Calculated properties

Formula	Symmetry	Case	measured	Method	Onset energy of strong light absorption (abs. coeff. 10/μm) [eV]	Reflectance at 589 nm [%]	Real part of the complex refractive index at 589 nm	Extinction coefficient κ (λ = 589 nm)	Real part of the complex refractive index at 193 nm	Extinction coefficient κ (λ = 193 nm)
HfZrSi2C4	#156	+4.5% biaxial strain in the (0001) plane	-	r²SCAN	1.520	29.03	3.030	0.913	2.117	2.378
PbMg2Cl6	#162	+3.38% shear strain between [1-100] and [11-20]	-	HSE06	5.334	8.820	1.845	0.000	2.345	0.641
Cu3AgZn2Si2Te8	#5	+0.5% biaxial strain in the (010) plane	-	ωB97X	5.457	16.52	2.370	0.000	3.079	0.917
PbTiO3	#167	-	PbTiO3 (tetragonal, P4mm): refractive index = 2.75 (at 589 nm)	GGA-PBEsol	2.654	28.61	3.300	0.053	2.263	2.318
NaLiHfTeO6	#146	-	-	mBJ	5.915	6.522	1.686	0.000	1.803	0.469
YSc3BN5	#44	-	-	r²SCAN	1.763	33.10	3.491	0.839	2.386	1.434
SrPbGeSe4	Ama2	+1.2% shear strain between [100] and [010]	-	HSE06	2.851	24.82	2.985	0.000	2.046	1.958
As2SeO6	#68	-	-	HSE12s	3.638	21.35	2.718	0.000	2.556	1.759